Simulation summary

[r2SCAN+SOC] Zn₂In₃ intermetallic (space group P4/mbm), (100) facet, 10.8 Å slab (remark: doubtful): average DOS within approximately ±0.2 eV of the Fermi level = 0.448 states/eV per atom
[EV93] SrY₄Rh₅ intermetallic (space group P4/mmm) (remark: doubtful): average DOS within approximately ±0.2 eV of the Fermi level = 0.495 states/eV per atom